Crystal & System & Method & Remark & Energy to move that O into the electrode [eV] \\
\hline
a shorted capacitor of polar (Pca21) ZrO2 (001) between CoAl(110) electrodes & 8 cation planes thick, CsCl-type CoAl strained to fit the film, abrupt single-domain model, polarization counted from cubic fluorite, polarized from bottom to top, with one O moved from the film's outermost layer into the electrode at the top interface, one per 80 Å², neutral cell & spin-polarized r2SCAN+rVV10 on geometries relaxed without spin & the same calculation in r2SCAN+rVV10 missed its lab check; the electrode is strained by up to 6.5% & 2.65 \\
a shorted capacitor of polar (Pca21) HfO2 (001) between Rh(110) electrodes & 8 cation planes thick, fcc Rh strained to fit the film, abrupt single-domain model, polarization counted from cubic fluorite, polarized from bottom to top, with one O moved from the film's outermost layer into the electrode at the bottom interface, one per 79 Å², neutral cell & RPBE on r2SCAN+rVV10 geometries & the same calculation in r2SCAN+rVV10 missed its lab check & 3.07 \\
short-circuited VN(111)/Hf$_{0.5}$Zr$_{0.5}$O$_{2}$(001)/VN(111) capacitor with a polar Pca2_1 film and V-terminated electrodes & 8 cation planes thick, ordered alloy, rock-salt VN strained to fit the film, abrupt single-domain model, polarization counted from cubic fluorite, polarized from bottom to top, with one O moved from the film's outermost layer into the electrode at the bottom interface, one per 79 Å², neutral cell & PBEsol on r2SCAN+rVV10 geometries & the same calculation in r2SCAN+rVV10 missed its lab check; an electrode reconstructed; the defect may be spread over several sites & 0.98 \\
shorted MFM stack of IrAl(110)/o-HfO$_{2}$(001) (Pca21)/IrAl(110) & 8 cation planes thick, CsCl-type IrAl strained to fit the film, abrupt single-domain model, polarization counted from cubic fluorite, polarized from bottom to top, with one O moved from the film's outermost layer into the electrode at the bottom interface, one per 79 Å², neutral cell & LDA on r2SCAN+rVV10 geometries & the same calculation in r2SCAN+rVV10 missed its lab check & 3.02 \\